- Nb2N (diniobium nitride) in P-31m, Sb_Nb center: r²SCAN net Bader charge of antimony -0.24 e, local magnetic moment on Sb 0 μB, relaxation volume 5.4 Å³, shortest antimony-nitrogen distance 2.34 angstrom, shortest antimony-niobium distance 2.87 angstrom